Calculated properties

## fluorinated monoclinic HfO2(001), with 7.6 bridging F per nm², surface Hf atom (bonded to 5 O and 2 F; 1.4 Å below the surface's top heavy atom; one of 4 alike)
PBEsol ΔSCF on r2SCAN+rVV10 geometries results
remark: its lab check passed, but had no case like this; one of several forms of this termination; the surface is metastable, as it has a lower form; less sure for a transition metal in a compound
core-level Hf 4f7/2 binding-energy shift (relative to the substrate's own line): 0.31 eV

## low-density amorphous InGaZnO4 (4.75 g/cm³), O atom (bonded to 1 Ga and 2 Zn at 1.81 to 1.92 Å) (the lower in coupling of 2 such), defect-free, quenched sample 4
r2SCAN with semicore states results
remark: such values missed their lab check; a learned potential made the glass
quadrupole coupling C_Q of ¹⁷O: 3.91 MHz

## monoclinic HfZrO4 (HZO) (space group Pc, monoclinic), La(Hf), polar orthorhombic phase, Hf and Zr in alternate (001) planes, charge 0, spin 1/2, about C1 symmetry, nucleus: Zr with 7 O at 2.05 to 2.23 Å, 3.18 Å from the atom with the most spin
DD-PBE0 on HSE06 geometries results
remark: a lower, rearranged state exists; the defect's images may have set the spin's place; the isotropic part lacks core polarization
axial ⁹¹Zr hyperfine coupling b (A∥ = a + 2b): -0.34 MHz

## In adatom on free-standing DV-graphene with 4 rim C atoms exchanged for N, where it lands
r2SCAN+rVV10 results
remark: this method missed its lab check
distance from the sheet's mid-plane: 1.36 Å

## an isolated pair of neutral Na and Hf atoms, lowest electronic state found, head-on collision, by centre-of-mass energy
scalar-relativistic r2SCAN results
remark: not checked against measurements
distance of closest approach (at 300 eV): 0.734 Å
distance of closest approach (at 1000 eV): 0.522 Å
distance of closest approach (at 3000 eV): 0.3586 Å

## gaseous SnMe3(SiCl3), name: trimethyl(trichlorosilyl)tin
ωB97M-V//ωB97X-D3(BJ) results
Si 3p share of the extra electron's orbital in the relaxed anion: 24 %
Cl 3p share of the extra electron's orbital in the relaxed anion: 17 %
Si 3s share of the extra electron's orbital in the relaxed anion: 16 %
Sn 5p share of the extra electron's orbital in the relaxed anion: 12 %
Sn 5s share of the extra electron's orbital in the relaxed anion: 10 %
C 2p share of the extra electron's orbital in the relaxed anion: 8 %

## the gas-phase reaction Ti(C5Me5)(OMe)3 → Ti(C5Me5)(OMe)2 + OMe
a collision-limit estimate on PBE0-D3(BJ) results
remark: not checked against measurements
log10 of an upper bound on the high-pressure rate constant in s⁻¹ (200 °C): -17.6
log10 of an upper bound on the high-pressure rate constant in s⁻¹ (300 °C): -11.1
log10 of an upper bound on the high-pressure rate constant in s⁻¹ (400 °C): -6.6

## an isolated pair of neutral N and La atoms, lowest electronic state found, spin-unrestricted
scalar-relativistic r2SCAN results
remark: spin-contaminated, so the true ground state's may differ
net number of unpaired spins (0.45 Å apart): 0.00

## germanium in place of an tantalum atom in amorphous Ta2N, mean over sites
r2SCAN meta-GGA results
remark: a learned potential made the glass
Bader charge of Ge: -0.36 e
Bader volume of Ge: 17.1 Å³
magnetic moment of Ge: 0.0 μB
distance from Ge to its nearest atom: 2.23 Å

## hexagonal Ti (titanium) (space group P6_3/mmc, hexagonal), F(i), most stable site, F next to 6 Ti
r2SCAN meta-GGA results
shortest F-Ti distance: 2.16 Å
distance of F from the nearest ideal Ti site: 2.05 Å

## gaseous HfCl3I, name: trichloroiodohafnium
binary-encounter-Bethe (BEB) theory on Hartree-Fock orbitals with an ωB97M-V threshold results
remark: not checked against measurements; Hartree-Fock's electronic state may differ from DFT's
total electron-impact ionization cross section at 12 eV: 0.706 Å²
total electron-impact ionization cross section at 15 eV: 2.74 Å²
total electron-impact ionization cross section at 20 eV: 7.37 Å²
total electron-impact ionization cross section at 30 eV: 12.9 Å²
total electron-impact ionization cross section at 50 eV: 16.8 Å²
total electron-impact ionization cross section at 70 eV: 17.3 Å²

## Cu (space group Fm-3m), cleavage through a sheet of interstitial B in the (111) plane, 4.52 B per nm² or 1 per 4 primitive cells of the plane, neutral cell, cut between atomic planes 2.06 Å apart
r2SCAN+rVV10 on r2SCAN geometries results
remark: not checked against measurements
change in the rigid work of separation per B atom (from the pure crystal's): 0.57 eV
peak traction (in rigid separation, estimated at r2SCAN's peak opening): 25.7 GPa
relative change in the peak traction (from the pure crystal's, estimated at r2SCAN's peak opening): 7.0 %

## an isolated pair of neutral Tc and Hf atoms, lowest electronic state found, relative to the separate atoms
scalar-relativistic ωB97M-V results
remark: not checked against measurements
interaction energy (0.35 Å apart): 10340.1 eV
interaction energy (0.4 Å apart): 7073.4 eV
interaction energy (0.45 Å apart): 4945.9 eV
interaction energy (0.5 Å apart): 3470.5 eV
interaction energy (0.6 Å apart): 1820.5 eV
interaction energy (0.7 Å apart): 1029.9 eV

## bcc niobium, r2SCAN structure
LAK results
product ρλ of resistivity and mean free path (constant mean free path): 4.02 ×10⁻¹⁶ Ω m²

## gaseous CoCp(CO)(NMe3)
ωB97M-V//PBE0-D3(BJ) results
remark: a ground state's spin is unsure
energy of the singlet relative to the triplet: 12.6 kJ/mol

## WZ-ZnO(10-10) (clean surface + 17.9 H_ads per nm²), 1.34 nm² cell
r2SCAN+rVV10 results
remark: a rebuilt layer, which a real surface needn't reach; from a provisional projection
mean ICOHP of the intact back bonds to Zn before the modification (surface O bonded to 1 H of the added atoms): -2.47 eV
mean ICOHP of the intact back bonds to Zn after the modification (surface O bonded to 1 H of the added atoms): -1.95 eV

## gaseous IrMeCl, name: chloro(methyl)iridium
B2GP-PLYP-D3(BJ)//ωB97X-D3(BJ) results
remark: not checked against measurements; includes a large, rough spin-orbit shift; a ground state's spin is unsure
adiabatic electron affinity (the anion is rearranged): 2.70 eV

## [MoF6(OH)]⁻ dissolved in water, capped octahedral, singlet
B3LYP-D4/C-PCM with no outer waters results
O-H bond length of the most positive H: 0.976 Å
zero-point energy: 71.8 kJ/mol
coordination number of Mo: 7

## non-resonant production of the fragment ion pair Pd⁺ + OAc⁻ by electron impact on gaseous Pd(OAc)
B2GP-PLYP-D3(BJ)//ωB97X-D3(BJ) results
remark: not checked against measurements
thermochemical threshold energy at 0 K: 7.93 eV

## amorphous In-Ga oxide (In:Ga = 3:1), In atom (bonded to 5 O; to 6 O without the defect; 3.44 Å from the defect) at interstitial H (charge -1; as H on metal; nearest metals In at 1.9 Å, In at 2.0 Å, Ga at 3.0 Å, In at 3.1 Å and In at 3.4 Å)
r2SCAN meta-GGA results
remark: such values missed their lab check, which had only other elements; a learned potential made the glass; usually not the lowest form at this charge; includes a lasting rearrangement of the glass
quadrupole coupling C_Q of ¹¹⁵In: -294 MHz
field-gradient asymmetry η: 0.47

## solid Ni(hfac)2(thf)2, molecular crystal, space group P42/mnm, 2 formula units per primitive cell
rev-vdW-DF2 results
mean Ni-O bond length: 2.021 Å
shortest intermolecular C-C contact: 3.42 Å
shortest intermolecular F-C contact: 3.17 Å
shortest intermolecular H-H contact: 2.39 Å

## gas-phase reaction SbI3 + HF → SbFI2 + HI
CCSD(T)//PBE0-D3(BJ) results
remark: not checked against measurements; the barrier from the reactants' complex may be much higher
activation enthalpy at 298 K (one step, from separated reactants): 80.6 kJ/mol

## an isolated pair of neutral H and Rb atoms, lowest electronic state found, relative to the separate atoms
scalar-relativistic CCSD(T) results
remark: not checked against measurements; less sure, as one determinant describes the pair poorly
interaction energy (0.7 Å apart): 39.37 eV

## TaCl3_ads → TaCl2_ads + Cl_ads on silicon-terminated TaSi2(10-12)
harmonic transition-state theory on r2SCAN+rVV10//rev-vdW-DF2 results
remark: the same calculation in rev-vdW-DF2 missed its lab check on barriers; the saddle is mainly another motion than the bond's breaking
log10 of the backward rate constant in s⁻¹ (300 °C, per site at unit coverages): 7.3
log10 of the reaction probability per collision from the gas (300 °C): 0.0

## β-silicon nitride, C(i), charge +1, spin 1/2, about C1 symmetry, nucleus: Si with 4 N at 1.70 to 1.73 Å, 2.54 Å from the atom with the most spin
DD-PBE0 on HSE06 geometries results
remark: the isotropic part lacks core polarization
isotropic ²⁹Si hyperfine coupling a: -81.6 MHz
axial ²⁹Si hyperfine coupling b (A∥ = a + 2b): -5.48 MHz

## O-site F dopant in amorphous InGaZnO (In/Ga/Zn = 2/3/1), at an O site originally bonded to Ga at 1.94 Å, Ga at 2.06 Å, In at 2.23 Å, In at 2.37 Å
HISS results
remark: a learned potential made the glass; not checked against measurements; one site in one model
transition level below conduction band (+1/-1): -0.65 eV

## gaseous NiO2, name: nickel dioxide
ωB97X-D3(BJ) results
remark: a ground state's spin is unsure
zero-point energy: 0.098 eV

## Hf0.5Zr0.5O2:Be (3.12 cat%) in the monoclinic P21/c phase with compensating V_O on 1.56% of sites, clamped to the polar phase's (111) plane at -2% biaxial strain, in its own lowest orientation, one quasi-random Zr16Hf15BeO63 cell
DFT-LDA results
remark: not checked against measurements; the monoclinic phase is strongly distorted
theoretical band gap (counting any defect levels): 3.99 eV

## hydroxylated (-111) surface of monoclinic ZrO2, with 4.5 bridging OH groups per nm², bis(ethylcyclopentadienyl)ruthenium adsorbed on a full inhibitor layer of ethanol (bound by EtOH + OH* → C2H5O* + H2O; 4.5 per nm²), less one molecule per cell,, 1.33 nm² cell
transition-state theory on optB88-vdW//r2SCAN+rVV10 results
remark: not checked against measurements; with estimated vibrations
Arrhenius activation energy of molecular desorption (250 °C): 0.94 eV
log10 of the rate constant of molecular desorption in s⁻¹ (150 °C): 7.0
log10 of the rate constant of molecular desorption in s⁻¹ (250 °C): 9.2
log10 of the rate constant of molecular desorption in s⁻¹ (350 °C): 10.6

## intermediate in the aqueous oxidation of the Ge-H bond of Ge(GeH3)2F-H (a cluster model of germanium) by HO2⁻, 3 further explicit waters, etchant at 1 mol/L, multistep oxidation; at this point: adduct
ωB97M-V/SMD//B3LYP-D4 results
Ge-H Wiberg bond order (bond to the leaving group): 0.92
intrinsic atomic orbital charge on the central Ge: 0.59 e
intrinsic atomic orbital charge on the leaving H: -0.10 e
Ge-O Wiberg bond order (new bond): 0.45

## amorphous phase of In-Ga-Zn-O with 1:1:4 cation stoichiometry, Zn atom (bonded to 3 O; to 4 O without the defect; 2.29 Å from the defect) at an O vacancy (charge +2; the missing O was bonded to 1 Ga and 3 Zn; nearest metals Zn at 1.8 Å, Zn at 2.3 Å, Zn at 2.3 Å, Ga at 2.3 Å and Ga at 3.2 Å)
LAK on r2SCAN geometries results
remark: such values missed their lab check; a learned potential made the glass; includes a lasting rearrangement of the glass
quadrupole coupling C_Q of ⁶⁷Zn: 52.8 MHz

## orthorhombic Sn5Sr3 (space group Cmcm, orthorhombic), r2SCAN structure, axes b < a < c
r2SCAN + SOC + Boltzmann transport with a constant mean free path results
remark: not checked against measurements
transverse orbital magnetoresistance Δρ/ρ (averaged over three axes, with field times mean free path at 100 T nm): 3.7 %
transverse orbital magnetoresistance Δρ/ρ (averaged over three axes, with field times mean free path at 1000 T nm): 93 %
longitudinal orbital magnetoresistance Δρ/ρ (averaged over three axes, with field times mean free path at 100 T nm): 1.7 %
longitudinal orbital magnetoresistance Δρ/ρ (averaged over three axes, with field times mean free path at 1000 T nm): 32 %